Compound  Space group  Case  measured  Theory  Work function [eV]
(130)-oriented Ta5W2Mo2B2 surface  Cmmm  -  -  r²SCAN  4.03
(110)-oriented Li2HfPt2Au surface  P4/mmm  -  -  r²SCAN  3.96
(100)-oriented LaNiN surface  P42/mmc  non-spin-polarized  -  r²SCAN  2.17
(10-10)-oriented epsilon-NbN surface  P63/mmc  -  NbN (phase not stated): work function 3.92 eV  r²SCAN  3.34
(101)-oriented LaAsO surface  P21/m  -  -  r²SCAN  2.51
(110)-oriented Mo10Re3Al surface  P4/mmm  -  -  r²SCAN  4.64
(211)-oriented Nb2Ni surface  I4/mcm  non-spin-polarized  -  r²SCAN  4.29
(011)-oriented Dy3Er3Pb2B2 surface  Pmmm  -  -  r²SCAN  3.28
LiCa2Pd3  R-3m  (20-25) surface  -  r²SCAN  2.91
AlB2-type ScB2  P6/mmm  (10-11) surface  ScB2 (P6/mmm): work function 2.9 eV (298 K)  r²SCAN  3.74
L12 TiNi3  Pm-3m  (221) surface, no spin  -  r²SCAN  4.38
(221)-oriented Sm5Ir3 surface  P4/ncc  -  -  r²SCAN  2.81
(21-30)-oriented alpha-Zr surface  -  -  Zr (P63/mmc): work function 4.2 eV  r2SCAN+D4  3.30
SrCu2Ga8  I4/mmm  (105) surface  -  r²SCAN  4.12
WB3  P-3m1  (10-10) surface  -  r²SCAN  4.96
(10-13)-oriented BaCaAu4 surface  P6/mmm  -  -  r²SCAN  2.76
(0001)-oriented Li5Be2Si2 surface  P-3m1  -  -  r²SCAN  2.14
(211)-oriented Ru2FeSi surface  Fm-3m  -  -  r²SCAN  4.42
(20-21)-oriented BaRh3Ge2 surface  P6/mmm  -  -  r²SCAN  3.52
(211)-oriented ScZn3 surface  Pm-3m  -  -  r²SCAN  3.49
(0001)-oriented CoIr2SeS3 surface  R-3m  -  -  r2SCAN+rVV10  5.26
(11-20)-oriented Ni3Be2Si2 surface  R-3m  non-spin-polarized  -  r²SCAN  4.97
Sc2MoB5  Cmcm  (131) surface  -  r²SCAN  3.88
(011)-oriented Cu6Be2Si3 surface  Ibam  -  -  r²SCAN  4.83